formula & space group & system & method & remark & result \\
\hline
MgO & Fm-3m & recoiling O atom, bonded to 6 Mg, 184-atom cell at 0 K, kicked along [0.59 -0.85 -1], 46° from pointing at a bonded neighbour, on a line that passes 0.8 Å from the Mg atom 3.5 Å ahead, one trajectory after a recoil of 35.7 eV & r2SCAN molecular dynamics & - & t(E$_{pot}$,max) 66.0 fs; PKA displacement at the potential energy maximum 3.07 Å; d$_{min}$(Mg–Mg) reached in the cell 2.02 Å; minimum Mg–O distance reached in the cell 1.26 Å; d$_{min}$(O–O) reached in the cell 1.21 Å \\
InGaZnO$_{4}$ (indium gallium zinc oxide) & P2/m, #10 & N substituting for O adjacent to Sn substituting for Ga, Ga and Zn ordered in rows, charge +1, spin 1/2, on the O site with 2 Ga and 2 Zn at a mean 2.03 Å, about C1 symmetry, nucleus: In with 6 O at 2.13 to 2.25 Å, 3.31 Å from the atom with the most spin & hybrid DFT (HSE06) & the isotropic part lacks core polarization & isotropic part of the ¹¹⁵In hyperfine interaction -19.9 MHz; anisotropic ¹¹⁵In hyperfine interaction constant b (A∥ = a + 2b) -0.28 MHz \\
H-saturated Ge(100)-2×1 (two H per dimer, one on each Ge) & - & band of the C-H stretch of CH2 bonded to C and N (the higher in wavenumber of 2 such; one mode per cell) at the reacting site after the step Ge-H* + Hf(NEtMe)4 → Ge-Hf(NEtMe)3* + HNEtMe, cell area 1.3 nm² & r2SCAN+rVV10 & the product may have lower forms & ν̃_harm 3036 cm^-1; band position with Morse anharmonic correction 2905 cm^-1; harmonic vibrational frequency upon H-to-D isotopic substitution 2246 cm^-1 \\
AlN (wurtzite), Zn content 16.7% and Hf content 16.7% of cation sites & - & (0001) film, in-plane biaxial strain -1%, a single quasi-random Al$_{32}$Zn$_{8}$Hf$_{8}$N$_{48}$ configuration & DFT (r2SCAN) & not checked against measurements & open-circuit longitudinal sound velocity along the c axis 7.69 km/s \\
clean Mo(110) & - & reaction HBpin → B(pin)* + H* (HBpin = pinacolborane), 1.12 nm² supercell & rev-vdW-DF2//r2SCAN+rVV10 & r2SCAN+rVV10 missed its lab check on barriers & reaction barrier from the adsorbed state 0.08 eV; transition-state energy relative to the separated reactants -1.72 eV \\
vapor-phase TaCl(NH$_{2}$) splitting into neutral TaCl and NH$_{2}$ fragments & - & - & PBE0-D3(BJ)//ωB97X-D3(BJ) & not checked against measurements; a ground state's spin is unsure & ΔE$_{diss}$(0 K) 4.65 eV \\
α-cristobalite SiO2(101) with 4.9 single silanols per nm² & - & etch step (*O)3Hf(OH) + HF(g) → (*O)3HfF + H2O(g) (HF replacing OH; Hf in place of the reacting Si atom), 1.63 nm² cell & RPBE//r2SCAN+rVV10 & not checked against measurements & ΣE(isolated products) − ΣE(isolated reactants) -0.66 eV; final-state energy relative to the separated reactants (products still adsorbed) -1.01 eV; E$_{des}$ of the gaseous product 0.36 eV \\
reaction Ru(CH2CHCHCH2)(PhEt)(g) + 24 N2O(g) → Ru(s) + 12 CO2(g) + 8 H2(g) + 24 N2(g) & - & PhEt: ethylbenzene & ωB97M(2) with measured sublimation enthalpies & the same calculation in ωB97M-V missed its lab check & reaction enthalpy at 298 K -70.94 eV \\